Computed values

In3Al3P3Sb2As in P1, triclinic was studied in DFT (PBE), where its energy of formation equals -0.28 eV per atom.
Within DFT (PBEsol), Y2Sc2InN5 in R3m, rhombohedral (+1% biaxial strain in the (0001) plane) is found to have a volume of 12.9 Å³ per atom.
Within LDA+U, Ag6GeCrS8 in Pm, monoclinic is found to have a calculated band gap of 0.28 eV.
Within DFT (PBEsol), CoNiCu in Imm2 is found to have a volume of 10.7 Å³ per atom.